{"compound": "α-cristobalite SiO2(101) at a hydroxyl coverage of 4.9 nm⁻² (one OH per silanol Si)", "system": "reaction Al-O-H* + SiMe3(NMe2) → Al-O-SiMe3* + HNMe2 (next cycle's ligand exchange; following O-H* + AlMe3 → O-AlMe2* + CH4 and then O-AlMe2* + H2O → O-AlMe(OH)* + CH4 and then O-AlMe(OH)* + H2O → O-Al(OH)2* + CH4; the grafted Al is bonded to one O and one OH of the surface), 1.63 nm² cell", "method": "r²SCAN+rVV10", "remark": "the saddle covers only a later part of the step; the starting surface has a lower form; charges from the smooth valence density", "net Bader charge of the reacting Si at the TS [e]": 2.87, "net Bader charge of the reacting N at the TS [e]": -1.29}